Simulation summary

KRbO₂ in #12, SL with (m, n) = (2, 2); HSE06+BSE; Eb^exc of the direct-exciton ground state 2.638 eV
RbCsC₂N₂ in #7, SL with (m, n) = (2, 2); HSE06+BSE; Eb^exc of the direct-exciton ground state 2.382 eV; first bright exciton energy EX 4.572 eV; optical absorption threshold at 10 per micron 4.492 eV; optical reflectivity at a wavelength of 589 nm 6.185 %; real part of the complex refractive index at 589 nm 1.662
tetragonal MoBaO₄; HSE06+BSE; Eb^exc of the direct-exciton ground state 1.999 eV; first bright exciton energy EX 3.837 eV; n_BSE(589 nm) 1.990
GaSe, sheet; HSE06+BSE; Eb^exc of the direct-exciton ground state 0.542 eV
Ba2CPNI2 in Cm; evGW0+BSE; Eb^exc of the direct-exciton ground state 1.162 eV; first bright exciton energy EX 3.998 eV; optical reflectivity at a wavelength of 589 nm 12.82 %; real part of the complex refractive index at 589 nm 2.115
AgC₂N₃ in #63; HSE06+BSE; Eb^exc of the direct-exciton ground state 1.056 eV; first bright exciton energy EX 3.867 eV; n_BSE(589 nm) 2.030
ScKO₂ in #194; HSE06+BSE; Eb^exc of the direct-exciton ground state 1.028 eV; first bright exciton energy EX 4.988 eV; optical absorption threshold at 10 per micron 4.872 eV; optical reflectivity at a wavelength of 589 nm 10.66 %; real part of the complex refractive index at 589 nm 1.970
NaScS2 in P3m1; HSE06+BSE; Eb^exc of the direct-exciton ground state 0.405 eV; optical absorption threshold at 10 per micron 2.871 eV; optical reflectivity at a wavelength of 589 nm 21.62 %; real part of the complex refractive index at 589 nm 2.738
KCuC2 in P42/mmc; HSE06+BSE; Eb^exc of the direct-exciton ground state 0.949 eV; first bright exciton energy EX 2.509 eV; optical absorption threshold at 10 per micron 2.433 eV
Ta₂LiNaO₆ in #146, SL with (m, n) = (2, 2); G0W0+BSE; Eb^exc of the direct-exciton ground state 0.571 eV; n_BSE(589 nm) 2.268
TiCl₂Br₂ in #13; HSE06+BSE; Eb^exc of the direct-exciton ground state 1.763 eV; first bright exciton energy EX 2.434 eV
KRbH₂S₂O₆ in #2, SL with (m, n) = (2, 2); HSE06+BSE; Eb^exc of the direct-exciton ground state 2.235 eV; first bright exciton energy EX 4.426 eV; n_BSE(589 nm) 1.679
Ca2In2S5, sheet; G0W0+BSE; Eb^exc of the direct-exciton ground state 0.458 eV; first bright exciton energy EX 2.236 eV
VSe₂H, sheet; HSE06+BSE; Eb^exc of the direct-exciton ground state 0.556 eV; first bright exciton energy EX 2.063 eV
LaKF4 in P4/mmm; HSE06+BSE (remark: doubtful); Eb^exc of the direct-exciton ground state 2.362 eV; first bright exciton energy EX 7.093 eV; optical absorption threshold at 10 per micron 6.949 eV; optical reflectivity at a wavelength of 589 nm 5.055 %; real part of the complex refractive index at 589 nm 1.580
MnLi₂Br₂Cl₂ in #25, SL with (m, n) = (2, 2); HSE06+BSE; Eb^exc of the direct-exciton ground state 1.248 eV; first bright exciton energy EX 4.498 eV; n_BSE(589 nm) 1.855
MgCaPN₃ in #8, SL with (m, n) = (1, 1); HSE06+BSE; Eb^exc of the direct-exciton ground state 0.551 eV; optical reflectivity at a wavelength of 589 nm 13.99 %; real part of the complex refractive index at 589 nm 2.195
VSc₂PO₈ in #119, SL with (m, n) = (1, 1); HSE06+BSE; Eb^exc of the direct-exciton ground state 0.882 eV; first bright exciton energy EX 3.955 eV; n_BSE(589 nm) 2.134
PNBrCl in #8, SL with (m, n) = (1, 1); evGW+BSE; Eb^exc of the direct-exciton ground state 2.135 eV; first bright exciton energy EX 5.994 eV; n_BSE(589 nm) 1.706
AuCuRb₂C₄ in #123, SL with (m, n) = (1, 1); HSE06+BSE (remark: doubtful: differences from other cells or methods may come from unequal k-meshes, smearings or other settings); Eb^exc of the direct-exciton ground state 1.044 eV; first bright exciton energy EX 2.248 eV; optical absorption threshold at 10 per micron 2.059 eV
CaSb₂O₄ in #12; HSE06+BSE; Eb^exc of the direct-exciton ground state 0.490 eV; optical reflectivity at a wavelength of 589 nm 17.18 %; real part of the complex refractive index at 589 nm 2.416